crystal	space group	method	calculated minimum direct band gap [eV]	calculated Eg^SOC [eV]	ρ [g/cm^3]	decomposition energy ΔEd (compound minus competing phases) [meV/atom]
NbReO6	R3m	HSEsol	2.84	2.71	5.62	2